Computed values

SiO$_{2}$(101) (α-cristobalite, 4.9 single silanols/nm²), reaction O-H* + Mg(EtCp)2 → O-Mg(EtCp)* + EtCpH (first ligand exchange), 1.63 nm² supercell / r²SCAN+rVV10 / new Mg-O bond length in the product: 1.85 Å